Simulation summary

Q: What does HSE06+SOC give for the In₀.₂₅Al₀.₅₆₂₅Ga₀.₁₈₇₅As/In₀.₃₁₂₅Ga₀.₆₈₇₅As₀.₆₈₇₅Sb₀.₃₁₂₅ interface on a (001) InP substrate?
A: The conduction band offset (In₀.₃₁₂₅Ga₀.₆₈₇₅As₀.₆₈₇₅Sb₀.₃₁₂₅ relative to In₀.₂₅Al₀.₅₆₂₅Ga₀.₁₈₇₅As) is -0.416 eV, the valence band offset (In₀.₂₅Al₀.₅₆₂₅Ga₀.₁₈₇₅As relative to In₀.₃₁₂₅Ga₀.₆₈₇₅As₀.₆₈₇₅Sb₀.₃₁₂₅) is -0.592 eV, the calculated bandgap of In₀.₂₅Al₀.₅₆₂₅Ga₀.₁₈₇₅As is 1.487 eV and the calculated bandgap of In₀.₃₁₂₅Ga₀.₆₈₇₅As₀.₆₈₇₅Sb₀.₃₁₂₅ is 0.478 eV.

Q: What does HSE06+SOC give for the GaAs₁₋ₓSbₓ (x = 0.4375)/In₀.₁₂₅Al₀.₁₈₇₅Ga₀.₆₈₇₅As interface on a (001) GaAs substrate?
A: The conduction band offset (In₀.₁₂₅Al₀.₁₈₇₅Ga₀.₆₈₇₅As relative to GaAs₀.₅₆₂₅Sb₀.₄₃₇₅) is -0.123 eV, the valence band offset (GaAs₀.₅₆₂₅Sb₀.₄₃₇₅ relative to In₀.₁₂₅Al₀.₁₈₇₅Ga₀.₆₈₇₅As) is 0.640 eV, the calculated bandgap of GaAs₀.₅₆₂₅Sb₀.₄₃₇₅ is 0.866 eV and the calculated bandgap of In₀.₁₂₅Al₀.₁₈₇₅Ga₀.₆₈₇₅As is 1.384 eV.

Task: estimate the HSE06+SOC result for In0.75Ga0.25As/In0.8125Ga0.1875As0.125P0.875 on InP(001).
Answer: conduction band offset (In₀.₈₁₂₅Ga₀.₁₈₇₅As₀.₁₂₅P₀.₈₇₅ relative to In₀.₇₅Ga₀.₂₅As) 0.416 eV, valence band offset (In₀.₇₅Ga₀.₂₅As relative to In₀.₈₁₂₅Ga₀.₁₈₇₅As₀.₁₂₅P₀.₈₇₅) 0.395 eV, calculated bandgap of In₀.₇₅Ga₀.₂₅As 0.448 eV and calculated bandgap of In₀.₈₁₂₅Ga₀.₁₈₇₅As₀.₁₂₅P₀.₈₇₅ 1.259 eV

Q: What does a dielectric-dependent hybrid+SOC give for the PbSnO₃/SrₓCa₁₋ₓZrO₃ (x = 0.5) interface on a (001) PbSnO₃ substrate (remark: this method failed a lab check: barrier for electrons)?
A: The conduction band offset (Sr₀.₅Ca₀.₅ZrO₃ relative to PbSnO₃) is 1.919 eV.

Q: What does a dielectric-dependent hybrid+SOC give for Ca0.5Pb0.5HfO3/SrTiO3 on GdScO3(001) (remark: this method failed a lab check: barrier for electrons)?
A: The conduction band offset (SrTiO₃ relative to Ca₀.₅Pb₀.₅HfO₃) is -1.683 eV.

Q: What does HSE06+SOC give for the ZnO/MgₓZn₁₋ₓO (x = 0.125) interface on a (0001) ZnO substrate?
A: The conduction band offset (Mg₀.₁₂₅Zn₀.₈₇₅O relative to ZnO) is 0.167 eV, the calculated bandgap of ZnO is 2.472 eV and the calculated bandgap of Mg₀.₁₂₅Zn₀.₈₇₅O is 2.743 eV.

Q: What does HSE06+SOC give for the GaAs₁₋ₓSbₓ (x = 0.625)/GaP₁₋ₓSbₓ (x = 0.75) interface on a (110) InP substrate?
A: The conduction band offset (GaP₀.₂₅Sb₀.₇₅ relative to GaAs₀.₃₇₅Sb₀.₆₂₅) is 0.234 eV, the valence band offset (GaAs₀.₃₇₅Sb₀.₆₂₅ relative to GaP₀.₂₅Sb₀.₇₅) is -0.018 eV, the calculated bandgap of GaAs₀.₃₇₅Sb₀.₆₂₅ is 0.645 eV and the calculated bandgap of GaP₀.₂₅Sb₀.₇₅ is 0.861 eV.

Task: estimate the a dielectric-dependent hybrid+SOC result for the β-(InₓGa₁₋ₓ)₂O₃ (x = 0.125)/β-Al₀.₂₅In₀.₂₅Ga₁.₅O₃ interface on a (010) β-Ga₂O₃ substrate.
Answer: conduction band offset (β-Al₀.₂₅In₀.₂₅Ga₁.₅O₃ relative to β-In₀.₂₅Ga₁.₇₅O₃) 0.217 eV, calculated bandgap of β-In₀.₂₅Ga₁.₇₅O₃ 4.846 eV and calculated bandgap of β-Al₀.₂₅In₀.₂₅Ga₁.₅O₃ 5.016 eV

Task: estimate the a dielectric-dependent hybrid+SOC result for the La₀.₅Bi₀.₅Ga₀.₅Sc₀.₅O₃/KTaO₃ interface on a (001) BaTiO₃ substrate (remark: this method failed a lab check: barrier for electrons).
Answer: conduction band offset (KTaO₃ relative to La₀.₅Bi₀.₅Ga₀.₅Sc₀.₅O₃) -1.012 eV

Q: What does HSE06+SOC give for the InₓAl₁₋ₓAs (x = 0.875)/In₀.₅₆₂₅Al₀.₃₇₅Ga₀.₀₆₂₅As₀.₇₅P₀.₂₅ interface on a (001) InP substrate?
A: The conduction band offset (In₀.₅₆₂₅Al₀.₃₇₅Ga₀.₀₆₂₅As₀.₇₅P₀.₂₅ relative to In₀.₈₇₅Al₀.₁₂₅As) is 0.447 eV, the valence band offset (In₀.₈₇₅Al₀.₁₂₅As relative to In₀.₅₆₂₅Al₀.₃₇₅Ga₀.₀₆₂₅As₀.₇₅P₀.₂₅) is 0.307 eV, the calculated bandgap of In₀.₈₇₅Al₀.₁₂₅As is 0.600 eV and the calculated bandgap of In₀.₅₆₂₅Al₀.₃₇₅Ga₀.₀₆₂₅As₀.₇₅P₀.₂₅ is 1.354 eV.

Task: estimate the a dielectric-dependent hybrid+SOC result for the K₀.₅Ag₀.₅Nb₀.₇₅Sb₀.₂₅O₃/PbTiO₃ interface on a (001) SrTiO₃ substrate (remark: this method failed a lab check: barrier for electrons).
Answer: conduction band offset (PbTiO₃ relative to K₀.₅Ag₀.₅Nb₀.₇₅Sb₀.₂₅O₃) 0.382 eV

Task: estimate the HSE06+SOC result for the InAs/InAs₀.₀₆₂₅P₀.₆₈₇₅Sb₀.₂₅ interface on a (001) InAs substrate.
Answer: conduction band offset (InAs₀.₀₆₂₅P₀.₆₈₇₅Sb₀.₂₅ relative to InAs) 0.363 eV, valence band offset (InAs relative to InAs₀.₀₆₂₅P₀.₆₈₇₅Sb₀.₂₅) -0.042 eV, calculated bandgap of InAs 0.300 eV and calculated bandgap of InAs₀.₀₆₂₅P₀.₆₈₇₅Sb₀.₂₅ 0.622 eV

Q: What does HSE06+SOC give for the InₓGa₁₋ₓAs (x = 0.875)/InₓAl₁₋ₓP (x = 0.8125) interface on a (110) InP substrate?
A: The conduction band offset (In₀.₈₁₂₅Al₀.₁₈₇₅P relative to In₀.₈₇₅Ga₀.₁₂₅As) is 0.561 eV, the valence band offset (In₀.₈₇₅Ga₀.₁₂₅As relative to In₀.₈₁₂₅Al₀.₁₈₇₅P) is 0.643 eV, the calculated bandgap of In₀.₈₇₅Ga₀.₁₂₅As is 0.410 eV and the calculated bandgap of In₀.₈₁₂₅Al₀.₁₈₇₅P is 1.614 eV.

Q: What does HSE06+SOC give for In0.1875Al0.8125N/Al0.0625Ga0.9375N on ZnO(0001)?
A: The conduction band offset (Al₀.₀₆₂₅Ga₀.₉₃₇₅N relative to In₀.₁₈₇₅Al₀.₈₁₂₅N) is -0.325 eV, the calculated bandgap of In₀.₁₈₇₅Al₀.₈₁₂₅N is 3.665 eV and the calculated bandgap of Al₀.₀₆₂₅Ga₀.₉₃₇₅N is 3.141 eV.

Task: estimate the a dielectric-dependent hybrid+SOC result for KNbO3/K0.5Ag0.5NbO3 on SrTiO3(001) (remark: this method failed a lab check: barrier for electrons).
Answer: conduction band offset (K₀.₅Ag₀.₅NbO₃ relative to KNbO₃) 0.120 eV

Task: estimate the HSE06+SOC result for the ZnTe/HgₓMg₁₋ₓSe (x = 0.25) interface on a (001) ZnTe substrate.
Answer: conduction band offset (Hg₀.₂₅Mg₀.₇₅Se relative to ZnTe) -0.993 eV, valence band offset (ZnTe relative to Hg₀.₂₅Mg₀.₇₅Se) 1.116 eV, calculated bandgap of ZnTe 1.989 eV and calculated bandgap of Hg₀.₂₅Mg₀.₇₅Se 2.112 eV

Task: estimate the a dielectric-dependent hybrid+SOC result for the PbHfₓSn₁₋ₓO₃ (x = 0.75)/SrₓCa₁₋ₓHfO₃ (x = 0.5) interface on a (001) Sr₀.₅Ca₀.₅HfO₃ substrate (remark: this method failed a lab check: barrier for electrons).
Answer: conduction band offset (Sr₀.₅Ca₀.₅HfO₃ relative to PbHf₀.₇₅Sn₀.₂₅O₃) 2.339 eV

Task: estimate the a dielectric-dependent hybrid+SOC result for LaInO3/LaYO3 on LaInO3(001) (remark: this method failed a lab check: barrier for electrons).
Answer: conduction band offset (LaYO₃ relative to LaInO₃) 1.842 eV

Q: What does HSE06+SOC give for Al0.5625Ga0.4375P/Al0.0625Ga0.9375P on GaP(001)?
A: The conduction band offset (Al₀.₀₆₂₅Ga₀.₉₃₇₅P relative to Al₀.₅₆₂₅Ga₀.₄₃₇₅P) is 0.303 eV, the valence band offset (Al₀.₅₆₂₅Ga₀.₄₃₇₅P relative to Al₀.₀₆₂₅Ga₀.₉₃₇₅P) is -0.289 eV, the calculated bandgap of Al₀.₅₆₂₅Ga₀.₄₃₇₅P is 2.211 eV and the calculated bandgap of Al₀.₀₆₂₅Ga₀.₉₃₇₅P is 2.225 eV.

Q: What does HSE06+SOC give for the InₓGa₁₋ₓAs (x = 0.75)/InAs interface on a (001) InAs substrate?
A: The conduction band offset (InAs relative to In₀.₇₅Ga₀.₂₅As) is -0.002 eV, the valence band offset (In₀.₇₅Ga₀.₂₅As relative to InAs) is 0.077 eV, the calculated bandgap of In₀.₇₅Ga₀.₂₅As is 0.226 eV and the calculated bandgap of InAs is 0.300 eV.

Q: What does HSE06+SOC give for the Zn₀.₀₆₂₅Mg₀.₉₃₇₅S₀.₈₇₅Se₀.₁₂₅/Hg₀.₂₅Zn₀.₇₅S₀.₁₂₅Se₀.₈₇₅ interface on a (001) GaAs substrate?
A: The conduction band offset (Hg₀.₂₅Zn₀.₇₅S₀.₁₂₅Se₀.₈₇₅ relative to Zn₀.₀₆₂₅Mg₀.₉₃₇₅S₀.₈₇₅Se₀.₁₂₅) is -1.124 eV, the valence band offset (Zn₀.₀₆₂₅Mg₀.₉₃₇₅S₀.₈₇₅Se₀.₁₂₅ relative to Hg₀.₂₅Zn₀.₇₅S₀.₁₂₅Se₀.₈₇₅) is -1.455 eV, the calculated bandgap of Zn₀.₀₆₂₅Mg₀.₉₃₇₅S₀.₈₇₅Se₀.₁₂₅ is 4.110 eV and the calculated bandgap of Hg₀.₂₅Zn₀.₇₅S₀.₁₂₅Se₀.₈₇₅ is 1.530 eV.

Q: What does HSE06+SOC give for the InₓAl₁₋ₓSb (x = 0.4375)/AlₓGa₁₋ₓSb (x = 0.6875) interface on a (001) GaSb substrate?
A: The conduction band offset (Al₀.₆₈₇₅Ga₀.₃₁₂₅Sb relative to In₀.₄₃₇₅Al₀.₅₆₂₅Sb) is 0.031 eV, the valence band offset (In₀.₄₃₇₅Al₀.₅₆₂₅Sb relative to Al₀.₆₈₇₅Ga₀.₃₁₂₅Sb) is 0.167 eV, the calculated bandgap of In₀.₄₃₇₅Al₀.₅₆₂₅Sb is 1.138 eV and the calculated bandgap of Al₀.₆₈₇₅Ga₀.₃₁₂₅Sb is 1.335 eV.

Q: What does a dielectric-dependent hybrid+SOC give for the La₀.₅Y₀.₅Ga₀.₇₅Lu₀.₂₅O₃/BiScO₃ interface on a (001) La₀.₅Y₀.₅Ga₀.₇₅Lu₀.₂₅O₃ substrate (remark: this method failed a lab check: barrier for electrons)?
A: The conduction band offset (BiScO₃ relative to La₀.₅Y₀.₅Ga₀.₇₅Lu₀.₂₅O₃) is -1.491 eV.

Q: What does HSE06+SOC give for the Si/Si₀.₁₂₅Ge₀.₈₄₃₇₅Sn₀.₀₃₁₂₅ interface on a (110) Si substrate?
A: The conduction band offset (Si₀.₁₂₅Ge₀.₈₄₃₇₅Sn₀.₀₃₁₂₅ relative to Si) is 0.018 eV.

Q: What does HSE06+SOC give for In0.0625Al0.75Ga0.1875Sb/In0.375Ga0.625Sb on AlSb(110)?
A: The conduction band offset (In₀.₃₇₅Ga₀.₆₂₅Sb relative to In₀.₀₆₂₅Al₀.₇₅Ga₀.₁₈₇₅Sb) is -0.628 eV, the valence band offset (In₀.₀₆₂₅Al₀.₇₅Ga₀.₁₈₇₅Sb relative to In₀.₃₇₅Ga₀.₆₂₅Sb) is -0.471 eV and the calculated bandgap of In₀.₀₆₂₅Al₀.₇₅Ga₀.₁₈₇₅Sb is 1.409 eV.

Task: estimate the HSE06+SOC result for Hg0.125Mg0.875Se/Hg0.5625Cd0.4375S0.875Te0.125 on InP(001).
Answer: conduction band offset (Hg₀.₅₆₂₅Cd₀.₄₃₇₅S₀.₈₇₅Te₀.₁₂₅ relative to Hg₀.₁₂₅Mg₀.₈₇₅Se) -1.257 eV, valence band offset (Hg₀.₁₂₅Mg₀.₈₇₅Se relative to Hg₀.₅₆₂₅Cd₀.₄₃₇₅S₀.₈₇₅Te₀.₁₂₅) -0.638 eV, calculated bandgap of Hg₀.₁₂₅Mg₀.₈₇₅Se 2.630 eV and calculated bandgap of Hg₀.₅₆₂₅Cd₀.₄₃₇₅S₀.₈₇₅Te₀.₁₂₅ 0.736 eV

Task: estimate the HSE06+SOC result for the Si₁₋ₓSnₓ (x = 0.0625)/Si₁₋ₓGeₓ (x = 0.875) interface on a (001) Si₀.₅Ge₀.₅ substrate.
Answer: conduction band offset (Si₀.₁₂₅Ge₀.₈₇₅ relative to Si₀.₉₃₇₅Sn₀.₀₆₂₅) 0.506 eV, valence band offset (Si₀.₉₃₇₅Sn₀.₀₆₂₅ relative to Si₀.₁₂₅Ge₀.₈₇₅) -0.588 eV, calculated bandgap of Si₀.₉₃₇₅Sn₀.₀₆₂₅ 0.859 eV and calculated bandgap of Si₀.₁₂₅Ge₀.₈₇₅ 0.777 eV

Q: What does HSE06+SOC give for the AlP₁₋ₓSbₓ (x = 0.125)/AlₓGa₁₋ₓAs (x = 0.1875) interface on a (001) GaAs substrate?
A: The conduction band offset (Al₀.₁₈₇₅Ga₀.₈₁₂₅As relative to AlP₀.₈₇₅Sb₀.₁₂₅) is 0.365 eV, the valence band offset (AlP₀.₈₇₅Sb₀.₁₂₅ relative to Al₀.₁₈₇₅Ga₀.₈₁₂₅As) is -0.434 eV, the calculated bandgap of AlP₀.₈₇₅Sb₀.₁₂₅ is 1.603 eV and the calculated bandgap of Al₀.₁₈₇₅Ga₀.₈₁₂₅As is 1.534 eV.

Q: What does HSE06+SOC give for the InAs/Al₀.₃₇₅Ga₀.₆₂₅As₀.₀₆₂₅Sb₀.₉₃₇₅ interface on a (110) GaSb substrate?
A: The conduction band offset (Al₀.₃₇₅Ga₀.₆₂₅As₀.₀₆₂₅Sb₀.₉₃₇₅ relative to InAs) is 1.169 eV, the valence band offset (InAs relative to Al₀.₃₇₅Ga₀.₆₂₅As₀.₀₆₂₅Sb₀.₉₃₇₅) is -0.419 eV, the calculated bandgap of InAs is 0.253 eV and the calculated bandgap of Al₀.₃₇₅Ga₀.₆₂₅As₀.₀₆₂₅Sb₀.₉₃₇₅ is 1.004 eV.

Task: estimate the a dielectric-dependent hybrid+SOC result for BiGaO3/KSbO3 on NdGaO3(001) (remark: this method failed a lab check: barrier for electrons).
Answer: conduction band offset (KSbO₃ relative to BiGaO₃) -2.726 eV

Q: What does HSE06+SOC give for the ZnSe/Zn₀.₆₈₇₅Cd₀.₃₁₂₅S₀.₇₅Se₀.₂₅ interface on a (110) ZnSe substrate?
A: The conduction band offset (Zn₀.₆₈₇₅Cd₀.₃₁₂₅S₀.₇₅Se₀.₂₅ relative to ZnSe) is -0.292 eV, the valence band offset (ZnSe relative to Zn₀.₆₈₇₅Cd₀.₃₁₂₅S₀.₇₅Se₀.₂₅) is 0.391 eV, the calculated bandgap of ZnSe is 2.323 eV and the calculated bandgap of Zn₀.₆₈₇₅Cd₀.₃₁₂₅S₀.₇₅Se₀.₂₅ is 2.422 eV.

Task: estimate the a dielectric-dependent hybrid+SOC result for the β-AlₓIn₁₋ₓGaO₃ (x = 0.75)/β-AlGaO₃ interface on a (010) β-AlGaO₃ substrate.
Answer: conduction band offset (β-AlGaO₃ relative to β-Al₀.₇₅In₀.₂₅GaO₃) 0.654 eV, calculated bandgap of β-Al₀.₇₅In₀.₂₅GaO₃ 5.665 eV and calculated bandgap of β-AlGaO₃ 6.405 eV